Computed values

r2SCAN+rVV10 gives AuK$_5$Sb$_2$ in R-3m a K 3p orbital occupancy per atom of 6.0, a mean energy of the filled potassium 3p states measured from the valence band edge of -14.95 eV, an Au 5d orbital occupancy per atom of 9.8, a mean energy of the filled gold 5d states measured from the valence band edge of -3.79 eV, a Sb 5s orbital occupancy per atom of 1.7 and a mean energy of the filled antimony 5s states measured from the valence band edge of -8.18 eV.
r2SCAN meta-GGA predicts that Al$_3$V$_{12}$Zn in Pmmm has a V 3d orbital occupancy per atom of 4.0, an occupied V 3d band center relative to the Fermi level of -1.42 eV, a Zn 3d orbital occupancy per atom of 9.9, an occupied Zn 3d band center relative to the Fermi level of -7.27 eV, an Al 3p orbital occupancy per atom of 2.6 and an occupied Al 3p band center relative to the Fermi level of -2.65 eV.
r2SCAN+rVV10 gives AgTe in Pnma an Ag 4d orbital occupancy per atom of 9.9, a mean energy of the filled silver 4d states measured from the valence band edge of -4.25 eV, a Te 5s orbital occupancy per atom of 1.9, a mean energy of the filled tellurium 5s states measured from the valence band edge of -11.39 eV, a Te 5p orbital occupancy per atom of 4.4 and a mean energy of the filled tellurium 5p states measured from the valence band edge of -2.99 eV.
r2SCAN+rVV10 gives Cl$_4$CsLiZn in P2$_1$/m a Cs 5p orbital occupancy per atom of 6.0, a mean energy of the filled cesium 5p states measured from the valence band edge of -6.36 eV, a Zn 3d orbital occupancy per atom of 10, a mean energy of the filled zinc 3d states measured from the valence band edge of -5.18 eV, a Cl 3p orbital occupancy per atom of 5.7 and a mean energy of the filled chlorine 3p states measured from the valence band edge of -1.56 eV.
r2SCAN meta-GGA predicts that Ca3Y3Pt4 in Amm2 has an Y 4d orbital occupancy per atom of 2.1, an occupied Y 4d band center relative to the Fermi level of -2.61 eV, a Pt 5d orbital occupancy per atom of 9.2 and an occupied Pt 5d band center relative to the Fermi level of -3.35 eV.
r2SCAN meta-GGA predicts that O$_2$Zr$_5$ in C2/c has a Zr 4d orbital occupancy per atom of 2.9, an occupied Zr 4d band center relative to the Fermi level of -1.79 eV, an O 2p orbital occupancy per atom of 4.8 and an occupied O 2p band center relative to the Fermi level of -7.02 eV.
r2SCAN+rVV10 gives AgBr$_6$RbRe in P-31c a Rb 4p orbital occupancy per atom of 6.0, a mean energy of the filled rubidium 4p states measured from the valence band edge of -10.09 eV, an Ag 4d orbital occupancy per atom of 9.9, a mean energy of the filled silver 4d states measured from the valence band edge of -1.94 eV, a Re 5d orbital occupancy per atom of 5.1 and a mean energy of the filled rhenium 5d states measured from the valence band edge of -2.96 eV.
r2SCAN meta-GGA predicts that Ca2Pt6GaB in R-3m has a B 2p orbital occupancy per atom of 2.7 and an occupied B 2p band center relative to the Fermi level of -5.17 eV.
r2SCAN+rVV10 gives Br$_8$InNaSn$_2$ in P2/m an In 5s orbital occupancy per atom of 0.9, a mean energy of the filled indium 5s states measured from the valence band edge of -6.56 eV, an In 5p orbital occupancy per atom of 1.5, a Sn 5s orbital occupancy per atom of 1.9, a mean energy of the filled tin 5s states measured from the valence band edge of -5.10 eV and a Sn 5p orbital occupancy per atom of 1.4.
r2SCAN+U gives NiPtTaO6 in P42nm an O 2p orbital occupancy per atom of 4.9 and an occupied O 2p band center relative to the Fermi level of -3.48 eV.
r2SCAN meta-GGA predicts that F$_6$Ga$_3$NaO$_2$ in P-3m1 has a Ga 4s orbital occupancy per atom of 0.5, a mean energy of the filled gallium 4s states measured from the valence band edge of -5.37 eV, a Ga 4p orbital occupancy per atom of 0.6, a mean energy of the filled gallium 4p states measured from the valence band edge of -3.52 eV, an O 2p orbital occupancy per atom of 4.9 and a mean energy of the filled oxygen 2p states measured from the valence band edge of -1.34 eV.
r2SCAN meta-GGA predicts that SrLa4Si3O13 in P63 has an O 2p orbital occupancy per atom of 5.0 and a mean energy of the filled oxygen 2p states measured from the valence band edge of -2.09 eV.